compound & symmetry & case & theory & substitution energy [eV] \\
\hline
SrRh6Ge3Si & P-6m2 & In substituting for Si, 1 in 6 & HSE & 2.88 \\